First-principles data

r2SCAN+D3(BJ) gives an atomically thin sheet of tetradymite-type Bi2SeTe2 (layer number N = 1) a cleavage energy of 0.31 J/m2.
LAK gives ZrOsP [P31m] (remark: doubtful: the average over energy may be far from the value at the Fermi level itself, and can even change the other way) a DOS within ~0.4 eV of EF of 0.428 states/eV per atom.